Simulation summary

amorphous Al2O3 surface with an OH density of 7.2 nm⁻², reaction Ru(tmm)(CO)3 → Ru(tmm)(CO)2* + CO (Ru(tmm)(CO)3 = tricarbonyl(trimethylenemethane)ruthenium) at a full inhibitor layer of acetylacetone (enol) (bound by Hacac + OH* → C5H7O2* + H2O; 3.6 per nm²), simulation cell cross-section 1.11 nm²; optB88-vdW//r²SCAN+rVV10 (remark: not checked against measurements; a higher saddle may lie on the way; a surface atom is drawn up, over an unknown barrier; an unconfirmed saddle; one patch of a glass that a learned potential made; the slab has a lower form); ΔETS (vs. separated reactants) 1.84 eV; activation barrier relative to the adsorbed state 2.56 eV; shift of the transition-state energy by the inhibitor, inhibited less uninhibited surface, each at its best site 1.27 eV
pristine TiN(100), reaction MoCl5 → MoCl4* + Cl* at a full inhibitor layer of 1,2,4-triazole (bound by triazole → C2H2N3* + ½ H2; 5.6 per nm²), less one molecule per cell,, simulation cell cross-section 1.78 nm²; optB88-vdW//r²SCAN+rVV10 (remark: not checked against measurements; from a constrained structure, not a true saddle); ΔETS (vs. separated reactants) -2.62 eV; shift of the transition-state energy by the inhibitor, inhibited less uninhibited surface, each at its best site 2.45 eV
amorphous HfO2 surface with an OH density of 6.7 nm⁻², reaction [C6H13S]* + Hf(NMe2)4 → NMe2* + [C6H13S]Hf(NMe2)3 (Hf(NMe2)4 = tetrakis(dimethylamido)hafnium) at a full inhibitor layer of hexanethiol (bound by HexSH + OH* → C6H13S* + H2O; 4.2 per nm²), simulation cell cross-section 1.19 nm²; HSE06-D3(BJ)//r²SCAN+rVV10 (remark: not checked against measurements; from a constrained structure, not a true saddle; one patch of a glass that a learned potential made; the constraint may raise the top; the products lie above the transition state); ΔETS (vs. separated reactants) 1.39 eV
a-SiO2 (1 OH per 6 Si, Si36O75H6 supercell), reaction Si-O + NH3 → Si-NH2 + H-O of one molecule with one Si-O bond, one site chosen for a low-lying TS, d(Si–O) = 1.64 Å, ∠Si–O–Si = 120°, 4 O on the attacked Si, 2 Si on the leaving O; r²SCAN+rVV10 (remark: barely checked against measurements; the glass is a bond-switching model; probably about 0.2 eV too low, to judge by coupled cluster on molecules); transition-state energy relative to the gas-phase molecule and pristine glass 0.31 eV; transition-state energy above the molecule's lowest state beside the bond 0.90 eV
clean Ru(0001) surface, reaction MoO2Cl2 → MoOCl2* + O* at a full inhibitor layer of pyridine (bound by pyridine → pyridine*; 2.5 per nm²), simulation cell cross-section 1.57 nm²; r²SCAN+rVV10 (remark: not checked against measurements); ΔETS (vs. separated reactants) -0.43 eV; activation barrier relative to the adsorbed state 2.02 eV; shift of the transition-state energy by the inhibitor, inhibited less uninhibited surface, each at its best site 2.63 eV; reaction energy with the products still adsorbed, referenced to the separated reactants -1.44 eV
amorphous SiO2 surface with an OH density of 4.1 nm⁻², reaction OH* + phenol → OPh* + H2O, simulation cell cross-section 1.45 nm²; optB88-vdW//r²SCAN+rVV10 (remark: r2SCAN+rVV10 missed its lab check on barriers; one patch of a glass that a learned potential made; the slab has a lower form); ΔETS (vs. separated reactants) 0.20 eV
clean Mo(110) surface, reaction Hf(NMe2)4 → Hf(NMe2)3* + NMe2* (Hf(NMe2)4 = tetrakis(dimethylamido)hafnium) at a full inhibitor layer of pyridine (bound by pyridine → C5H4N* + ½ H2; 4.6 per nm²), less one molecule per cell,, simulation cell cross-section 1.54 nm²; optB88-vdW//r²SCAN+rVV10 (remark: not checked against measurements); ΔETS (vs. separated reactants) 1.23 eV; activation barrier relative to the adsorbed state 2.03 eV; shift of the transition-state energy by the inhibitor, inhibited less uninhibited surface, each at its best site 3.99 eV; reaction energy with the products still adsorbed, referenced to the separated reactants -0.26 eV
amorphous SiOCN with 11 at.% H (Si40O40N18C10H14 model), reaction Si-N + H2 → Si-H + H-N of one molecule with one Si-N bond, N bound to 3 Si is displaced from Si with 1 O and 3 N ligands, at a single representative 1.71 Å bond forming Si–N–Si angles of 117° and 135°; PBE0-D3(BJ) on r²SCAN+rVV10 geometries (remark: barely checked against measurements; the glass is a bond-switching model; probably about 0.2 eV too low, to judge by coupled cluster on molecules; the attacked bond doesn't fully break; a higher saddle may lie on the way); transition-state energy relative to the gas-phase molecule and pristine glass 2.62 eV; transition-state energy above the molecule's lowest state beside the bond 1.23 eV
clean Co(0001) surface, reaction CoCp2 → C10H9Co* + H* (by C-H scission; CoCp2 = bis(cyclopentadienyl)cobalt) at a full inhibitor layer of acetylacetone (enol) (bound by Hacac → C5H7O2* + ½ H2; 2.7 per nm²), less one molecule per cell,, simulation cell cross-section 1.47 nm²; rev-vdW-DF2//r²SCAN+rVV10 (remark: not checked against measurements; its electronic state is in doubt); ΔETS (vs. separated reactants) -0.67 eV; activation barrier relative to the adsorbed state 0.52 eV; shift of the transition-state energy by the inhibitor, inhibited less uninhibited surface, each at its best site 0.38 eV; reaction energy with the products still adsorbed, referenced to the separated reactants -1.28 eV
clean W(110) surface, reaction HfCp2Cl2 → C10H9Cl2Hf* + H* (by C-H scission; HfCp2Cl2 = dichlorobis(cyclopentadienyl)hafnium) at a full inhibitor layer of acetic acid (bound by AcOH → C2H3O2* + ½ H2; 7.4 per nm²), simulation cell cross-section 1.48 nm²; rev-vdW-DF2//r²SCAN+rVV10 (remark: not checked against measurements; from a constrained structure, not a true saddle; the inhibitors move aside, over an unknown barrier); ΔETS (vs. separated reactants) 5.99 eV; activation barrier relative to the adsorbed state 6.45 eV; shift of the transition-state energy by the inhibitor, inhibited less uninhibited surface, each at its best site 7.87 eV
organosilicate glass (SiCOH) with 25% of its bridges as Si-CH2-Si (Si32C16O48H32 model), reaction Si-O + NH3 → Si-NH2 + H-O of one molecule with one Si-O bond, one representative site, d(Si–O) = 1.64 Å, ∠Si–O–Si = 131°, attacked Si bound to 2 O + 2 C, leaving O to 2 Si; r²SCAN+rVV10 (remark: barely checked against measurements; the glass is a bond-switching model; probably about 0.2 eV too low, to judge by coupled cluster on molecules); transition-state energy relative to the gas-phase molecule and pristine glass 2.02 eV; transition-state energy above the molecule's lowest state beside the bond 2.29 eV
amorphous TiO2 surface with an OH density of 4.1 nm⁻², reaction [C4H9O3P]H* + MoCl5 → [C4H9O3P]MoCl4* + HCl at a full inhibitor layer of butylphosphonic acid (bound by BuPO3H2 + OH* → PC4H10O3* + H2O; 3.4 per nm²), simulation cell cross-section 1.46 nm²; rev-vdW-DF2//r²SCAN+rVV10 (remark: not checked against measurements; from a constrained structure, not a true saddle; one patch of a glass that a learned potential made; the products lie above the transition state); ΔETS (vs. separated reactants) -0.22 eV
Ta2O5 with an amorphous structure, reaction Ta-O + HF → Ta-F + H-O of one molecule with one Ta-O bond, single typical site: bond length 1.84 Å, Ta under attack with 6 O neighbors, departing O with 2 Ta neighbors and a bond angle of 145°; PBE0-D3(BJ) on r²SCAN+rVV10 geometries (remark: barely checked against measurements; a learned potential made the glass; other bonds change too; probably about 0.2 eV too low, to judge by coupled cluster on molecules; the search is unsure in glasses with a metal; the attacked bond doesn't fully break; a higher saddle may lie on the way); transition-state energy relative to the gas-phase molecule and pristine glass 1.54 eV; transition-state energy above the molecule's lowest state beside the bond 1.50 eV
bare Cu(111), reaction HfCp(NMe2)3 → C11H22HfN3* + H* (by C-H scission; HfCp(NMe2)3 = (cyclopentadienyl)tris(dimethylamido)hafnium) at a full inhibitor layer of trichloro(propyl)silane (bound by Si(nPr)Cl3 → SiC3H7Cl2* + Cl*; 2.0 per nm²), 1.48 nm² cell; optB88-vdW//r²SCAN+rVV10 (remark: not checked against measurements; the inhibitors move aside, over an unknown barrier); ΔETS (vs. separated reactants) -0.29 eV; activation barrier relative to the adsorbed state 0.77 eV; shift of the transition-state energy by the inhibitor, inhibited less uninhibited surface, each at its best site 0.24 eV
amorphous Si3N4 with 4.3 NH2 and 4.3 NH per nm², reaction Mo(CO)6 → MoC6O6(NH2)* (in which the surface's Si-N bond parts, with what it took from the surface in brackets) at a full inhibitor layer of butyltrihydroxysilane (bound by Si(nBu)(OH)3 + NH2* → SiC4H11O3* + NH3; 3.4 per nm²), less one molecule per cell,, 1.16 nm² cell; r²SCAN+rVV10 (remark: not checked against measurements; its edge-sharing tetrahedra may be unusually reactive; one patch of a glass that a learned potential made; the reference layer relaxed to a lower form; the slab has a lower form); ΔETS (vs. separated reactants) 1.33 eV; activation barrier relative to the adsorbed state 2.15 eV; shift of the transition-state energy by the inhibitor, inhibited less uninhibited surface, each at its best site 0.33 eV; reaction energy with the products still adsorbed, referenced to the separated reactants 0.25 eV
clean Si(100)-p(2×2) with buckled dimers, reaction Si3H8 → Si2H5* + SiH3*, simulation cell cross-section 1.18 nm²; HSE06-D3(BJ)//r²SCAN+rVV10 (remark: r2SCAN+rVV10 missed its lab check on barriers; a higher saddle may lie on the way; a lower path may exist); ΔETS (vs. separated reactants) -1.03 eV; largest barrier from any local minimum along the path 1.65 eV